First-principles data

hydroxylated m-HfO<sub>2</sub> (-111) with 2.3/nm² terminal OH and 2.3/nm² bridging OH, subsequently modified by adding HF (0.8/nm²), recoil ejection of F from the surface, F knocked outward at 0° to the surface normal, starting 0.16 Å below the highest atom, 1 F-Hf bond to the substrate, 1.31 nm² supercell at 0 K; r2SCAN molecular dynamics (remark: not checked against measurements); outward kinetic energy left to the F once it has escaped (estimated after a recoil of 8.505 eV) 0.64 eV; outward kinetic energy left to the F once it has escaped (estimated after a recoil of 10.39 eV) 2.45 eV
CHOH on the (321) surface of molybdenum precovered with 9.0 CO species per nm², slab area 1.11 × 10⁻¹⁴ cm² per cell; r2SCAN+rVV10//rev-vdW-DF2 (remark: the same calculation in rev-vdW-DF2 missed its lab check on clean surfaces; the layer rearranges into a higher form than its reference, and a lower one may exist; the layer has a lower arrangement that the search missed; the search may have missed a lower arrangement of the layer); formation energy (against CH4(g), H2O(g) and H2(g)) 1.40 eV; change in adsorption energy from the clean surface (positive if weaker) 0.38 eV
α-cristobalite SiO<sub>2</sub>(101) slab with 4.9 single Si–OH groups per square nanometer of surface, reaction In-O-H* + ZnEt2 → In-O-ZnEt* + C2H6 (next cycle's ligand exchange; following O-H* + InMe3 → O-InMe2* + CH4 and then O-InMe2* + H2O → O-InMe(OH)* + CH4 and then O-InMe(OH)* + H2O → O-In(OH)2* + CH4; the grafted In is bonded to one O and one OH of the surface), simulation box cross-sectional area: 1.63 nm2; r2SCAN+rVV10 (remark: other bonds change too; the starting surface has a lower form); length of the new Zn-O bond in the product 2.12 Å
Ti3SiC2 (P63/mmc), O trapped at a vacancy of Ti, the lowest of the inequivalent Ti sites; r²SCAN (remark: not checked against measurements; the lowest interstitial has a host atom off its site, which may take a high barrier to reach; the lone vacancy reconstructs, with one Si atom moved from its own site to a site of Ti); log10 of the vacancies per host atom needed to trap half of the O (100 °C) -18.6; log10 of the vacancies per host atom needed to trap half of the O (400 °C) -10.3; log10 of the vacancies per host atom needed to trap half of the O (800 °C) -6.4
Pca2₁ Hf<sub>0.75</sub>Zr<sub>0.25</sub>O<sub>2</sub> with 3.12% Si on the cation sites, fully relaxed, single Hf<sub>23</sub>Zr<sub>8</sub>SiO<sub>64</sub> SQS; HSE06 (remark: not checked against measurements); mean optical permittivity 4.45
single In adatom on diamond(111) passivated by one H per top-layer C atom; r2SCAN+rVV10 (remark: this method missed its lab check on metal adatoms); adsorption energy from the free atom (negative if bound) -0.325 eV
Ir (Fm-3m), cleavage through a sheet of Sn on Ir sites in the (111) plane, 3.91 Sn per nm² or 1 per 4 primitive cells of the plane, neutral cell, cut between atomic planes 2.22 Å apart, with Sn on the relaxed surface after cleaving; r²SCAN; work function (of the face with Sn) 4.76 eV
InAlP<sub>2</sub>:S (space group P-4m2) with S substituting 6.25% of P, [S_P] = 1.4×10²¹ cm⁻³, long-range-ordered alloy, regularly spaced neutral dopants, constrained to the pristine r2SCAN cell, no SO coupling; LAK on r2SCAN geometries (remark: the same calculation in HSE06 missed its lab check; the sampled k-points may miss some valleys); optical effective mass (undoped host with as many electrons in jellium) 0.490 m_e; unscreened plasma energy (undoped host with as many electrons in jellium) 1.96 eV